Crystal, Symmetry, Case, Theory, Remark, Result
hexagonal La2O3(0001) with 1.7 HF nm⁻² adsorbed on the initially clean surface, -, "reaction HF(g) → HF(surface, split or whole), A = 1.20 nm² per surface cell", HSE06//r2SCAN+rVV10, "not checked against measurements; a rebuilt layer, which a real surface needn't reach", mean reaction energy (from zero up to this coverage) -1.72 eV; mean reaction energy (from 0.8 per nm² up to this coverage) -1.86 eV
bare Ti(0001) slab, -, "Si atom (in C3H7Si; bonded to 3 C, and to 4 Ti of the surface) of reacted SiMe3Cl (split into C3H7Si (on Ti), 2 × H (on Ti) and Cl (on Ti)), surface coverage 0.84 nm⁻²", PBEsol ΔSCF on r2SCAN+rVV10 geometries, "its lab check passed, but had no case like this; other products may be lower", "core-level Si 2p3/2 binding energy (from the Fermi level, calibrated to one measured line) 100.09 eV"
RuAl, "Pm-3m, No. 221", "randomly placed P atoms on Al sites, Al-site fraction 12%, overall site fraction 6.1/100", PBEsol, -, density of states at the Fermi level 0.70 states/(eV atom)
surface reaction O2(ad) → 2 O(ad) on Rh(211) with coadsorbed CH2CHCH2 (2.8 nm⁻²), -, lateral cell area: 1.07 nm², optB88-vdW//rev-vdW-DF2, "the same calculation in rev-vdW-DF2 missed its lab check on clean surfaces' barriers; the layer rearranges into a higher form than its reference, and a lower one may exist", reverse activation barrier from the separately adsorbed products 2.35 eV
"a rearranged form of hydroxylated tetragonal SrTiO3(001), SrO-ended, with OH that bridge two Sr and lattice OH, after adsorbing 5.0 HCl per nm²", -, 1.21 nm² cell, r2SCAN+rVV10, "a rebuilt layer, which a real surface needn't reach; from a provisional projection", mean ICOHP of the intact back bonds to O before the modification (lifted surface Sr bonded to 3 Cl of the added atoms) -1.04 eV; mean ICOHP of the intact back bonds to O after the modification (lifted surface Sr bonded to 3 Cl of the added atoms) -0.92 eV
W2C, "P-31m, No. 162", antimony at an interstitial site (Sb(i)), r2SCAN, -, Bader charge of Sb 0.18 e; magnetic moment of Sb 0 μB; relaxation volume 21.1 Å³; shortest Sb-C distance 2.40 Å; shortest Sb-W distance 2.58 Å
cubic Y2O3, "Ia-3, No. 206", "hydrogen–vacancy complex (H(i)–V(O)), charge -1, C1 symmetry, local vibrational mode: the highest of 3", PBEsol at r2SCAN's lattice, -, harmonic wavenumber 1087 cm-1
α-cristobalite SiO2(101) with 4.9 single silanols per nm², -, "one impact of a neutral 25 eV Ar atom, incident along the normal, aimed at a point 0.1 Å from the highest Si atom, on a line that passes 0.87 Å from O at the top and 1.68 Å from H 0.1 Å above the top, slab at 0 K, at the moment of the greatest force on the projectile", r2SCAN+rVV10 on r2SCAN geometries, "not checked against measurements; one trajectory, not a mean", potential energy (relative to the slab at rest and the projectile far away) 6.53 eV
H-covered Si(001)-2×1 with unrebonded SB steps, -, "reaction Ge2H6(g) + H* → GeH3* + GeH4(g) (exchange with a surface group; the molecule's Ge atom gives one of its own H atoms to the leaving group, and takes the surface's) at a surface Si atom at a step's edge, 4.73 nm² cell", rev-vdW-DF2//r2SCAN+rVV10, not checked against measurements, activation barrier (largest rise from a minimum to a saddle) 1.40 eV; reverse barrier (largest rise from a minimum to a saddle) 1.27 eV
an isolated pair of neutral Os and Hg atoms, -, "lowest electronic state found, relative to the separate atoms", scalar-relativistic PBE0, not checked against measurements, interaction energy (1 Å apart) 339.8 eV; interaction energy (1.1 Å apart) 214.3 eV
amorphous InGaZnO4 network, -, "reaction Zn-O + CH3OH → Zn-OCH3 + H-O of one molecule with one Zn-O bond, at one 1.99 Å bond picked as typical, with the attacked Zn bonded to 5 O, and the leaving O to 3 Zn and 1 Ga at angles of 101°, 105° and 132° to the bond, with the molecule beside it, before it reacts", r2SCAN+rVV10, a learned potential made the glass; other bonds change too, Bader charge of the attacked Zn 1.31 e; Bader charge of the leaving O -1.27 e; Bader charge of the molecule's O -1.22 e; Bader charge of the transferred H 0.63 e
amorphous phase of In-Ga-Zn-O with 1:2:1 cation stoichiometry, -, "O atom (bonded to 1 Ga and 2 Zn; to 1 In, 1 Ga and 2 Zn without the defect; 3.24 Å from the defect) at interstitial H (charge -1; as a hydroxyl; nearest metals Ga at 2.4 Å, Zn at 2.6 Å, In at 3.0 Å, Ga at 3.1 Å and Ga at 3.5 Å)", LAK on r2SCAN geometries, "such values missed their lab check; a learned potential made the glass; it may ionize in a larger cell; metals trap two of the electrons, and in HSE06 such forms are almost never as stable as charge +1", quadrupole coupling C_Q of ¹⁷O 5.25 MHz
clean (-111) surface of HfO2 in the monoclinic phase, -, "band of the symmetric Si-Cl stretch of Cl bonded to Si (mixed with the Si-Cl stretch of Cl bonded to Hf and Si; one mode per cell) at the reacting site after the step SiCl4 → SiCl3* + Cl*, A_cell = 1.3 nm²", rev-vdW-DF2, not checked against measurements; the product may have lower forms, "infrared intensity (per cell, field normal to the surface) 20 km/mol"
W, "Im-3m, No. 229", "Hf on W's site at the 1/2⟨111⟩ 71° mixed dislocation, slip vector 1/2⟨111⟩ on (110), line sense along ⟨111⟩, one defect per 8.2 Å of dislocation length", PBEsol, the same calculation in r2SCAN missed its lab check, binding energy to the dislocation (positive if they attract) 0.70 eV
HCOOH adsorbed on the Ir (100) facet, -, -, optB88-vdW//rev-vdW-DF2, the same calculation in rev-vdW-DF2 missed its lab check, "adsorption energy (negative if bound) -0.87 eV; formation energy (against H2O(g), CH4(g) and H2(g)) 1.04 eV"
pristine p(2×2)-reconstructed Ge(100) with buckled dimers, -, "O atom (bonded to C and Si; one of 3 alike) of intact adsorbed Si(OEt)4, surface coverage 0.78 nm⁻²", r2SCAN+rVV10, -, bond length O-C 1.44 Å; bond length O-Si 1.61 Å; height above the adsorbate-free surface's top heavy atom 3.4 Å
W adatom on the Se side of free-standing monolayer Janus 2H-WSSe, -, -, dielectric-dependent range-separated hybrid r2SCAN, the same atoms are lower as another defect; a charge is only barely stable; such values missed their lab check, transition level above valence band (0/-1) 2.66 eV; transition level below conduction band (0/-1) 0.10 eV; transition level relative to the vacuum level (0/-1) -3.45 eV
"thermal ALD of Ni2Si on Ni-terminated δ-Ni2Si(100) (axes b < a < c) from Ni(iPr-amd)2, then SiH2I2", -, "doses: 10 Pa for 2 s then 100 Pa for 10 s, with 5 s purges, iPr-amd: N,N'-diisopropylacetamidinate", a mean-field microkinetic model on r2SCAN+rVV10//rev-vdW-DF2 (worse than guessing on published processes), "this model missed its lab check; growth from the precursor alone may be false; the model has no sink for the precursor's carbon, so any that stays limits growth; some by-products' volatility is assumed; saturation is unsure, as dense layers rebuild the surface; no growth of Ni2Si, with solid SiC favoured; that may be false, as this functional puts deposition too far uphill", net Ni growth per cycle (100 °C) 0.00 atoms/nm²; net Si growth per cycle (100 °C) 0.00 atoms/nm²
the reaction N2H4* → 2 NH2* on Mo(321) precovered with 12.6 NH per nm², -, 1.11 nm² cell, harmonic transition-state theory on optB88-vdW//rev-vdW-DF2, "the same calculation in rev-vdW-DF2 missed its lab check on clean surfaces' barriers; the barrier may be too high, as the path starts above the reactants' lowest state; any barrier to entering the layer is left out", "log10 of the reaction probability per collision from the gas (300 °C, if the layer doesn't block it) 0.0"
aqueous [Hf(H3SiO4)(OH)2(H2O)3]⁺, -, "distorted octahedral, singlet, ligand bound by 1 O, protonated at O ×3; ligand, in any protonation state: silicate", B3LYP-D4/C-PCM with no outer waters, -, O-H bond length of the most positive H 0.972 Å; zero-point energy 377.8 kJ/mol; coordination number of Hf 6
the aqueous equilibrium [In(C2HO4)(H2O)5]²⁺ ⇌ [In(C2O4)(H2O)4]⁺ + H2O + H⁺, -, "ligand, in any protonation state: oxalate", LC-ωPBE-D3(BJ)/SMD//B3LYP-D4 with no outer waters and a literature proton hydration energy, the same calculation in ωB97M-V/SMD missed its lab check; the method's mean absolute error on like measurements is 4.1 log units, pKa at 25 °C -5.1
the aqueous cleavage of the Si-N bond of SiF3-N(CH3)2 (a cluster model of SiCN) by H3PO4, -, "3 further explicit waters, etchant at 1 mol/L, associative path", ωB97M-V/SMD//B3LYP-D4, this method missed its lab check, electronic energy of the reactant complex relative to the separated reactants -32.1 kJ/mol; electronic energy of the first transition state relative to the separated reactants (Si-O forms and 4 H transfers) -18.5 kJ/mol; electronic energy of the first intermediate relative to the separated reactants (adduct) -127.5 kJ/mol; electronic energy of the second transition state relative to the separated reactants (Si-O forms) -107.5 kJ/mol; electronic energy of the second intermediate relative to the separated reactants (adduct) -153.8 kJ/mol; electronic energy of the third transition state relative to the separated reactants (H transfer) -141.6 kJ/mol
amorphous HfAl2O5, -, "one Kr atom, at one cell's lowest site, centred 0.72 Å from the nearest atom of the undisturbed glass, closest contact Kr to O 2.63 Å", PBE0-D3(BJ) on r2SCAN+rVV10 geometries, not checked against measurements; a learned potential made the glass; bonds of the glass change; counted from a lower form of the glass, "solution energy (from the free gas, negative if bound) 2.56 eV"
an O vacancy with added Cl near the interface of HfO2 on Si(001), -, "0.3 Å into the amorphous HfO2 from interface 1, the upper (001) face of Si against HfO2", r2SCAN, one site in one model; the defect moves or rebonds away from this site; includes a wider rearrangement of the stack; not checked against measurements, binding energy (positive if bound) relative to a free Cl atom (charge +1 before and after) 5.13 eV
alpha-Al2O3, -, "silicon–carbon complex (Si(Al)–C(O)), C1-symmetric defect with net charge +2", PBEsol at r2SCAN's lattice, -, "bond length C-O (at the defect, 80-site cell, one k-point) 1.542 Å; mean distance from Si to 3 O neighbours (for the defect's Si, 80-site cell, one k-point) 1.789 Å"
"fluorinated monoclinic ZrO2(001), with 7.5 bridging F per nm²", -, "etch step HBr(g) → Br (on 1 Zr) + H (on 1 O) (HBr splitting its H-Br bond, starting over Zr and O), 1.07 nm² cell", r2SCAN+rVV10, -, "highest occupied level of the slab (before the step, relative to vacuum) -8.13 eV; lowest unoccupied level of the slab (before the step, relative to vacuum) -3.71 eV; change in the cell's outward dipole (with the products adsorbed, from the surface before the step) -0.20 e Å"
the reaction AlH3(N(CH3)3)* → AlH2(N(CH3)3)* + H* on Al/Co-terminated CoAl(110) precovered with 3.3 PF3 per nm², -, 0.91 nm² cell, harmonic transition-state theory on r2SCAN+rVV10//rev-vdW-DF2, "the same calculation in rev-vdW-DF2 missed its lab check on clean surfaces' barriers; the slab's lower magnetic state isn't used; may be too fast, as any rise to the separated fragments isn't counted", "log10 of the forward rate constant in s⁻¹ (200 °C) 13.0; log10 of the forward rate constant in s⁻¹ (300 °C) 13.0; log10 of the forward rate constant in s⁻¹ (400 °C) 13.0; log10 of the reaction probability per collision from the gas (300 °C, if the layer doesn't block it) 0.0"
tetragonal (P42/nmc) HfO2 with Gd on 12.5% of the cation sites and compensating vacancies on 3.12% of the O sites, -, "clamped to the polar phase's (001) plane at +2% biaxial strain, in its own lowest orientation, one quasi-random Hf28Gd4O62 cell", r2SCAN+rVV10, "this method missed its lab check; the tetragonal cell is distorted, and is tetragonal only on average", energy relative to the polar Pca21 film 0.7 meV per formula unit
clean rutile SnO2(110) slab, -, "ordered monolayer of the phosphonic acid C11H26NO3P (R-PO(OH)2 → RPO3H* + H*, R = 11-aminoundecyl, H* on a surface anion), surface density 2.33 molecules per nm², 1 in each cell", r2SCAN+rVV10 on rev-vdW-DF2 geometries, "not checked against measurements; sensitive to the slab's thickness; protons moved, so the layer isn't quite the equation's product", "reaction energy per molecule (from the uncoated surface and the gas, negative if favourable) -5.11 eV"
wurtzite GaN, -, "beryllium–arsenic complex (Be(Ga)–As(N)), charge 0, spin 1/2, about Cs symmetry, nucleus: N with 1 Be at 1.73 Å and 3 Ga at 1.95 to 1.97 Å, 2.99 Å from the atom with the most spin, mean of 2 alike", DD-PBE0 on HSE06 geometries, -, isotropic ¹⁴N hyperfine coupling a 11.3 MHz; axial ¹⁴N hyperfine coupling b (A∥ = a + 2b) 3.76 MHz; quadrupole coupling eQVzz/h of ¹⁴N -0.92 MHz; net spin on the atom (in its Voronoi cell) 0.073 electrons
"hydroxylated TiO2 (anatase) (001), 4.7 terminal OH/nm^2", -, "reaction O-H* + O-Ti(OH)3* → (O)2Ti(OH)2* + H2O (condensation; following O-H* + TiCl4 → O-TiCl3* + HCl and then O-TiCl3* + H2O → O-TiCl2(OH)* + HCl and then O-TiCl2(OH)* + H2O → O-TiCl(OH)2* + HCl and then O-TiCl(OH)2* + H2O → O-Ti(OH)3* + HCl; the grafted Ti is bonded to two O of the surface), lateral cell area of 1.28 nm²", r2SCAN+rVV10, "not checked against measurements; the path ends above the lowest product, and the step's own rise may be far lower", "overall barrier (largest rise from any state to a later one, desorption included) 1.94 eV"
the reaction HCOOH* → HCO* + OH* on Ru(10-15) precovered with 1.8 acac per nm², -, "1.69 nm² cell, acac: acetylacetonate", optB88-vdW//rev-vdW-DF2, not checked against measurements, reaction energy (each species adsorbed separately) -0.96 eV